tetragonal VMnNi14 (P4/mmm), neutral Mn on the Ni site (Mn(Ni)) (site 2 of 5), 32-atom supercell
functional: N12
density of states within about 0.4 eV of the Fermi energy: 1.434 states/eV per atom
degree of spin polarisation around EF: -14.15 %
total spin moment per cell: 16.18 Bohr magnetons
max. atomic spin moment ms: 3.247 Bohr magnetons

trigonal PbBiSbO6 (P312)
functional: SCAN
E_form: -1.24 eV atom⁻¹

HfTiMoCo (F-43m), Fe substituting for Co, 1 in 8
functional: BEEF-vdW
density of states within about 0.4 eV of the Fermi energy: 0.910 states/eV per atom
degree of spin polarisation around EF: -12.08 %
max. atomic spin moment ms: 1.906 Bohr magnetons

trigonal LaCrP2O8 (P-3), neutral H interstitial (H(i)), 36-atom supercell
functional: DFT (r2SCAN)
total spin moment per cell: 10 Bohr magnetons
max. atomic spin moment ms: 3.293 Bohr magnetons

hexagonal NbRu3 (P63/mmc), (0001)-oriented surface, slab thickness = 8.7 Å
functional: hybrid DFT (HSE06)
density of states within about 0.2 eV of the Fermi energy: 0.735 states/eV per atom

orthorhombic Y2Cu2Ga (Immm)
functional: PET-OMAD-S (machine-learned potential)
lowest q = 0 optical phonon frequency ν_opt (minus sign if imaginary): 96.44 cm-1

cubic Ti3AuC (Pm-3m), Mg on the Ti site (Mg(Ti)), substituted fraction x = 1/21
functional: DFT (PBEsol)
substitution energy: 1.43 eV

monoclinic IrSnSe (P21/c), (110)-oriented surface, slab thickness = 8.6 Å
functional: DFT (r2SCAN)
work function Φ: 5.20 eV

hexagonal Nb2CoNi3 (P63/mmc)
functional: DFT (r2SCAN)
remark: doubtful
Hill-averaged shear modulus GH: 85.54 GPa
Young's modulus (Voigt–Reuss–Hill average): 219.9 GPa
C11: 287.5 GPa
C12: 100.7 GPa
C13: 111.5 GPa
C33: 320.5 GPa

tetragonal TiTaNb (I4mm)
functional: PET-OMAD-S (machine-learned potential)
lowest q = 0 optical phonon frequency ν_opt (minus sign if imaginary): 148.1 cm-1

monoclinic Cr4Fe (C2/m)
functional: hybrid DFT (HSE06)
density of states within about 0.2 eV of the Fermi energy: 0.380 states/eV per atom
degree of spin polarisation around EF: 6.96 %
max. atomic spin moment ms: 3.014 Bohr magnetons

monoclinic In3GaAl4Sb8 (Pm)
functional: hybrid DFT (HSE06)
E_form: -0.24 eV atom⁻¹